Simulation summary

1. Pd13 Si2 (P-1): hybrid DFT (HSE06) calculated Eg 0.00 eV
2. BaCuBiAs (P4/nmm), (100) surface, 8.7 Å film: hybrid DFT (HSE06) calculated Eg 0.00 eV
3. hcp silver (P6_3/mmc), Nb at a substitutional site (Nb_Ag), substitution level 1/36: mBEEF (remark: doubtful: it includes the strain energy of another functional's geometry) energy of substitution 1.96 eV
4. Cu1 Pt2 Zn1(11-20) (R-3m), 4.1-Å-thick slab: DFT (r2SCAN) average nearest-neighbour interatomic distance 2.563 Å, film thickness t from the outermost nuclear positions 3.012 Å, smallest interatomic separation 2.449 Å
5. In2 Mg5 Sn2(001) (C2/m), 18.5-Å-thick slab: r²SCAN+SOC workfunction 3.72 eV
6. C2 Hf5 Ta1 (P3m1), neutral H in an interstitial position (H_i), 32-atom supercell, referenced to the pure elements: r²SCAN+D3(BJ)-ATM E_f -0.84 eV
7. Sc2Ge (P4/nmm), (001) surface, 7.4 Å film: DFT (r2SCAN) average nearest-neighbour interatomic distance 2.901 Å, film thickness t from the outermost nuclear positions 5.047 Å, smallest interatomic separation 2.880 Å
8. Al5 Ni1 Pd1 Sr1 (Imm2): r²SCAN+rVV10 E_f -0.57 eV/atom